Simulation summary

DFT (LDA) gives CGeSi3 [C2/m] (remark: doubtful: it includes the strain energy of another functional's geometry) a ΔHf of 0.32 eV atom⁻¹.
DFT (PBEsol) gives MnCr5 [Cmmm, #65] an electronic density of states near the Fermi level (within about 0.2 eV) of 0.992 states/eV per atom.
WC predicts that Co3AgCu2Au2 [R3m] has a magnetization M of 0.66 μB per atom.
DFT (PBEsol) predicts that antiperovskite Co3CuN has an elastic stiffness constant C44 of 78.95 GPa, a maximum local spin moment of 1.263 Bohr magnetons, a Poisson's ratio (Voigt–Reuss–Hill average) of 0.306, a vL (polycrystal) of 6.620 km/s, a polycrystalline transverse sound velocity of 3.501 km/s and a Debye temperature from elastic constants of 541.4 K.
rev-vdW-DF2 gives SnGeS3 [P-31m, #162] a ΔHf of -0.41 eV atom⁻¹.
DFT (PBEsol) predicts that Mn2Co4SiGe [P4/mmm, #123] has an electronic density of states near the Fermi level (within about 0.2 eV) of 0.306 states/eV per atom, a spin polarization near the Fermi level of 97.69 % and a maximum local spin moment of 3.045 Bohr magnetons.
rev-vdW-DF2 gives MgCN2 [C2/m] (remark: doubtful) a me* of 0.94 m0.
DFT (PBEsol) gives Sn6NO [R-3, #148] a volume per atom of 21.1 Å^3/atom.